Simulation summary

Task: estimate the MACE-MPA-0 (machine-learned potential) result for LiMg7 (P-6m2).
Answer: formation energy 0.0 eV/atom

Q: What does PW91 give for a 2D sheet of GaS (at the lattice parameters of GaSe)?
A: The mean electron effective mass is 0.19 m_e.